Calculated properties

Crystal, Space group, System, Functional, Remark, Work function [eV]
ordered Sn2.5Ge2.5H2, -, "2D sheet, outermost H replaced by Cl", GGA-PBE, doubtful, 6.25
rock-salt tin arsenide(001) surface, Fm-3m, 17.1-Å-thick slab, WC, -, 4.40
Pt4GeSi, C2/m, "(100) surface, 6.6 Å film", r²SCAN+SOC, -, 5.03
tetragonal CeCu2Ge2(100) surface, I4/mmm, 4.2-Å-thick slab, r²SCAN, -, 4.01